Relaxed structures from a DFT study of the reaction F* + H* → HF(g) (recombinative desorption) at neighbouring atoms of two dimers in one row (Ge-F and Sn-H) on otherwise clean Ge(001)-2×1

They can include metastable forms and reference structures, such as a clean host or a free molecule. Learned potentials proposed many of the starting structures, and made any amorphous part.

A slab (FGe111H33Sn), relaxed in r2SCAN+rVV10 with the first 64 atoms held:
146
Lattice="16.001 0 0 0 16.001 0 0 0 25" pbc="T T F"
H 2 0.829 6
H 6 0.829 6
H 10.001 0.829 6
H 14.001 0.829 6
H 2 3.171 6
H 6 3.171 6
H 10.001 3.171 6
H 14.001 3.171 6
H 2 4.829 6
H 6 4.829 6
H 10.001 4.829 6
H 14.001 4.829 6
H 2 7.171 6
H 6 7.171 6
H 10.001 7.171 6
H 14.001 7.171 6
H 2 8.83 6
H 6 8.83 6
H 10.001 8.83 6
H 14.001 8.83 6
H 2 11.172 6
H 6 11.172 6
H 10.001 11.172 6
H 14.001 11.172 6
H 2 12.83 6
H 6 12.83 6
H 10.001 12.83 6
H 14.001 12.83 6
H 2 15.172 6
H 6 15.172 6
H 10.001 15.172 6
H 14.001 15.172 6
Ge 2 2 7
Ge 6 2 7
Ge 10.001 2 7
Ge 14.001 2 7
Ge 2 6 7
Ge 6 6 7
Ge 10.001 6 7
Ge 14.001 6 7
Ge 2 10.001 7
Ge 6 10.001 7
Ge 10.001 10.001 7
Ge 14.001 10.001 7
Ge 2 14.001 7
Ge 6 14.001 7
Ge 10.001 14.001 7
Ge 14.001 14.001 7
Ge 0 2 8.414
Ge 4 2 8.414
Ge 8.001 2 8.414
Ge 12.001 2 8.414
Ge 0 6 8.414
Ge 4 6 8.414
Ge 8.001 6 8.414
Ge 12.001 6 8.414
Ge 0 10.001 8.414
Ge 4 10.001 8.414
Ge 8.001 10.001 8.414
Ge 12.001 10.001 8.414
Ge 0 14.001 8.414
Ge 4 14.001 8.414
Ge 8.001 14.001 8.414
Ge 12.001 14.001 8.414
Ge 4.016 -0.001 9.827
Ge 7.945 0 9.832
Ge 12.012 0.004 9.826
Ge 15.939 0.001 9.822
Ge 4.051 3.996 9.813
Ge 7.98 4.002 9.82
Ge 12.064 4.001 9.82
Ge 15.988 3.999 9.819
Ge 4.011 8 9.822
Ge 7.947 8.003 9.824
Ge 12.021 8 9.821
Ge 15.942 8.001 9.82
Ge 4.064 12.004 9.822
Ge 7.991 11.996 9.837
Ge 12.052 11.998 9.835
Ge 15.989 12.003 9.823
Ge 2.028 3.999 11.143
Ge 10.029 3.993 11.136
Ge 1.969 8.002 11.145
Ge 9.984 8.023 11.145
Ge 2.033 12.006 11.143
Ge 1.967 15.999 11.144
Ge 10.032 12.007 11.185
Ge 9.977 15.984 11.16
Ge 13.971 0 11.322
Ge 6.012 3.981 11.307
Ge 14.034 3.991 11.319
Ge 5.973 8.005 11.318
Ge 13.977 8.006 11.323
Ge 6.024 12.017 11.33
Ge 14.032 12.015 11.322
Ge 5.973 15.989 11.334
Ge 1.996 1.999 12.531
Ge 10.005 2.006 12.535
Ge 1.996 6 12.531
Ge 10.001 6.011 12.505
Ge 1.996 10.004 12.53
Ge 1.997 14.002 12.541
Ge 9.967 9.982 12.578
Ge 9.965 14.008 12.574
Ge 5.949 5.982 12.744
Ge 5.986 1.996 12.786
Ge 14 1.997 12.787
Ge 14.021 5.993 12.765
Ge 5.966 10.005 12.772
Ge 14.01 10.012 12.774
Ge 6.016 14.006 12.818
Ge 13.981 14.013 12.79
Ge 8.039 5.935 14.046
Ge 8.071 1.836 14.124
Ge 0.083 1.866 14.126
Ge 3.903 2.123 14.128
Ge 11.914 2.118 14.13
Ge 3.899 5.865 14.133
Ge 11.931 5.854 14.08
Ge 0.087 6.126 14.124
Ge 0.085 9.878 14.12
Ge 8.034 10.036 14.104
Ge 3.9 10.136 14.13
Ge 11.946 10.215 14.128
Ge 3.915 13.867 14.131
Ge 11.906 13.874 14.143
Ge 0.072 14.133 14.124
Ge 8.101 14.115 14.152
Ge 9.03 3.908 14.929
Ge 0.983 3.995 14.913
Ge 3.009 8.003 14.911
Ge 11.245 8.03 14.9
Ge 0.978 12.008 14.914
Ge 3.007 15.991 14.917
Ge 10.985 15.998 14.915
Ge 8.75 7.972 15.178
Sn 8.849 12.041 15.594
Ge 8.601 -0.001 15.73
Ge 3.373 3.993 15.747
Ge 11.423 4.009 15.738
Ge 0.615 8.003 15.735
Ge 0.615 15.998 15.742
Ge 3.369 12.003 15.75
Ge 11.592 12.028 15.828
F 8.374 7.919 16.895
H 8.023 11.997 17.108

A slab (FGe111H35Sn), relaxed in r2SCAN+rVV10 with the first 64 atoms held:
148
Lattice="16.001 0 0 0 16.001 0 0 0 25" pbc="T T F"
H 2 0.829 6
H 6 0.829 6
H 10.001 0.829 6
H 14.001 0.829 6
H 2 3.171 6
H 6 3.171 6
H 10.001 3.171 6
H 14.001 3.171 6
H 2 4.829 6
H 6 4.829 6
H 10.001 4.829 6
H 14.001 4.829 6
H 2 7.171 6
H 6 7.171 6
H 10.001 7.171 6
H 14.001 7.171 6
H 2 8.83 6
H 6 8.83 6
H 10.001 8.83 6
H 14.001 8.83 6
H 2 11.172 6
H 6 11.172 6
H 10.001 11.172 6
H 14.001 11.172 6
H 2 12.83 6
H 6 12.83 6
H 10.001 12.83 6
H 14.001 12.83 6
H 2 15.172 6
H 6 15.172 6
H 10.001 15.172 6
H 14.001 15.172 6
Ge 2 2 7
Ge 6 2 7
Ge 10.001 2 7
Ge 14.001 2 7
Ge 2 6 7
Ge 6 6 7
Ge 10.001 6 7
Ge 14.001 6 7
Ge 2 10.001 7
Ge 6 10.001 7
Ge 10.001 10.001 7
Ge 14.001 10.001 7
Ge 2 14.001 7
Ge 6 14.001 7
Ge 10.001 14.001 7
Ge 14.001 14.001 7
Ge 0 2 8.414
Ge 4 2 8.414
Ge 8.001 2 8.414
Ge 12.001 2 8.414
Ge 0 6 8.414
Ge 4 6 8.414
Ge 8.001 6 8.414
Ge 12.001 6 8.414
Ge 0 10.001 8.414
Ge 4 10.001 8.414
Ge 8.001 10.001 8.414
Ge 12.001 10.001 8.414
Ge 0 14.001 8.414
Ge 4 14.001 8.414
Ge 8.001 14.001 8.414
Ge 12.001 14.001 8.414
Ge 4.056 0.004 9.818
Ge 7.992 0.003 9.826
Ge 12.056 0.001 9.827
Ge 15.984 0.001 9.825
Ge 4.016 4 9.825
Ge 7.94 3.999 9.825
Ge 12.014 3.996 9.821
Ge 15.944 3.999 9.819
Ge 4.059 7.998 9.821
Ge 7.985 8 9.823
Ge 12.045 8.001 9.827
Ge 15.986 8 9.824
Ge 4.017 12.001 9.827
Ge 7.955 12 9.825
Ge 12.019 12.001 9.823
Ge 15.941 12.002 9.822
Ge 2.029 0.001 11.143
Ge 1.97 4.001 11.144
Ge 9.974 3.997 11.146
Ge 2.03 8.001 11.146
Ge 1.97 12.002 11.145
Ge 10.017 8.011 11.159
Ge 9.984 11.992 11.152
Ge 10.029 15.985 11.162
Ge 6.024 0.015 11.313
Ge 5.971 4.006 11.33
Ge 13.976 3.991 11.317
Ge 6.024 7.989 11.322
Ge 14.021 8.002 11.318
Ge 5.984 12.002 11.323
Ge 13.977 12.009 11.327
Ge 14.026 15.997 11.33
Ge 2 2 12.533
Ge 9.999 1.997 12.549
Ge 2.002 6 12.535
Ge 9.966 5.992 12.517
Ge 1.999 10.001 12.535
Ge 9.998 10.008 12.54
Ge 2 14.003 12.534
Ge 10.038 13.985 12.535
Ge 5.995 2.006 12.789
Ge 14.007 2 12.789
Ge 6.01 5.996 12.801
Ge 14.022 5.993 12.765
Ge 5.981 9.995 12.771
Ge 14.01 9.998 12.775
Ge 5.978 14.019 12.763
Ge 13.991 14.007 12.798
Ge 3.91 1.876 14.129
Ge 11.926 1.858 14.141
Ge 0.09 2.127 14.129
Ge 8.071 2.183 14.148
Ge 0.09 5.868 14.131
Ge 8.11 5.858 14.118
Ge 11.917 6.011 14.061
Ge 3.917 6.134 14.129
Ge 3.911 9.87 14.13
Ge 8.076 9.974 14.069
Ge 11.908 10.007 14.073
Ge 0.085 10.13 14.127
Ge 0.083 13.87 14.124
Ge 3.911 14.139 14.131
Ge 8.08 14.058 14.058
Ge 11.898 14.095 14.125
Ge 9.043 0.107 14.919
Ge 3.013 4.007 14.917
Ge 0.986 8.001 14.912
Ge 3.019 12.004 14.914
Ge 0.986 15.996 14.915
Ge 10.964 3.948 14.95
Ge 8.747 7.938 15.235
Ge 11.25 8.002 15.324
Ge 11.441 12.03 15.369
Sn 8.782 12.017 15.554
Ge 3.378 0.007 15.746
Ge 0.622 3.997 15.745
Ge 3.377 8.001 15.748
Ge 0.625 12.002 15.739
Ge 11.422 15.98 15.739
Ge 8.577 4.027 15.771
H 11.762 7.969 16.772
H 12.088 11.993 16.764
F 8.181 8.002 16.903
H 8.119 12.059 17.137

A slab (FGe111H33Sn), relaxed in r2SCAN+rVV10 with the first 64 atoms held:
146
Lattice="16.001 0 0 0 16.001 0 0 0 25" pbc="T T F"
H 2 0.829 6
H 6 0.829 6
H 10.001 0.829 6
H 14.001 0.829 6
H 2 3.171 6
H 6 3.171 6
H 10.001 3.171 6
H 14.001 3.171 6
H 2 4.829 6
H 6 4.829 6
H 10.001 4.829 6
H 14.001 4.829 6
H 2 7.171 6
H 6 7.171 6
H 10.001 7.171 6
H 14.001 7.171 6
H 2 8.83 6
H 6 8.83 6
H 10.001 8.83 6
H 14.001 8.83 6
H 2 11.172 6
H 6 11.172 6
H 10.001 11.172 6
H 14.001 11.172 6
H 2 12.83 6
H 6 12.83 6
H 10.001 12.83 6
H 14.001 12.83 6
H 2 15.172 6
H 6 15.172 6
H 10.001 15.172 6
H 14.001 15.172 6
Ge 2 2 7
Ge 6 2 7
Ge 10.001 2 7
Ge 14.001 2 7
Ge 2 6 7
Ge 6 6 7
Ge 10.001 6 7
Ge 14.001 6 7
Ge 2 10.001 7
Ge 6 10.001 7
Ge 10.001 10.001 7
Ge 14.001 10.001 7
Ge 2 14.001 7
Ge 6 14.001 7
Ge 10.001 14.001 7
Ge 14.001 14.001 7
Ge 0 2 8.414
Ge 4 2 8.414
Ge 8.001 2 8.414
Ge 12.001 2 8.414
Ge 0 6 8.414
Ge 4 6 8.414
Ge 8.001 6 8.414
Ge 12.001 6 8.414
Ge 0 10.001 8.414
Ge 4 10.001 8.414
Ge 8.001 10.001 8.414
Ge 12.001 10.001 8.414
Ge 0 14.001 8.414
Ge 4 14.001 8.414
Ge 8.001 14.001 8.414
Ge 12.001 14.001 8.414
Ge 4.052 0.005 9.813
Ge 12.059 -0.001 9.824
Ge 15.988 0.003 9.818
Ge 4.012 4.002 9.826
Ge 7.938 4 9.828
Ge 12.011 3.995 9.825
Ge 15.935 4.001 9.823
Ge 4.06 7.997 9.818
Ge 7.994 8.004 9.834
Ge 12.055 8.002 9.83
Ge 15.991 7.998 9.821
Ge 4.016 12 9.825
Ge 7.947 12 9.826
Ge 12.021 12 9.822
Ge 15.942 12.001 9.821
Ge 7.987 15.999 9.826
Ge 2.027 0.004 11.142
Ge 1.964 4.003 11.145
Ge 2.034 7.998 11.144
Ge 1.97 11.999 11.145
Ge 9.984 11.976 11.147
Ge 9.971 3.996 11.151
Ge 10.036 7.993 11.179
Ge 10.031 15.988 11.157
Ge 6.014 0.024 11.307
Ge 14.034 0.014 11.318
Ge 5.968 4.016 11.333
Ge 13.968 4.005 11.327
Ge 6.021 7.984 11.319
Ge 14.034 7.988 11.316
Ge 5.978 11.998 11.328
Ge 13.976 11.998 11.325
Ge 1.994 2.001 12.533
Ge 9.999 1.984 12.546
Ge 1.998 6.001 12.54
Ge 9.968 5.978 12.55
Ge 1.996 9.999 12.534
Ge 1.996 14.003 12.527
Ge 9.998 13.968 12.53
Ge 9.969 10.015 12.569
Ge 5.951 14.029 12.749
Ge 5.986 2.012 12.785
Ge 13.997 2.007 12.788
Ge 6.016 6.003 12.814
Ge 13.983 5.999 12.793
Ge 5.967 9.983 12.769
Ge 14.009 9.985 12.768
Ge 14.02 14.016 12.763
Ge 3.904 1.882 14.128
Ge 11.912 1.906 14.134
Ge 0.08 2.136 14.128
Ge 8.06 2.215 14.137
Ge 0.075 5.872 14.125
Ge 8.111 5.903 14.139
Ge 3.916 6.14 14.133
Ge 11.896 6.15 14.131
Ge 11.938 9.808 14.114
Ge 3.904 9.864 14.134
Ge 8.042 9.892 14.092
Ge 0.081 10.123 14.12
Ge 0.088 13.878 14.12
Ge 3.897 14.141 14.13
Ge 8.037 14.094 14.051
Ge 11.941 14.168 14.096
Ge 0.981 0.008 14.914
Ge 9.011 0.139 14.916
Ge 3.008 4.014 14.916
Ge 10.985 4.031 14.916
Ge 0.982 7.996 14.915
Ge 3.011 12 14.907
Ge 11.315 11.989 14.95
Ge 8.874 7.928 15.303
Sn 8.69 12.006 15.487
Ge 3.372 0.012 15.746
Ge 11.402 0.02 15.739
Ge 0.617 4.006 15.742
Ge 0.615 12 15.73
Ge 8.604 4.046 15.752
Ge 3.371 8 15.757
Ge 11.407 7.989 15.788
F 8.077 7.987 16.882
H 8.304 12.088 17.157
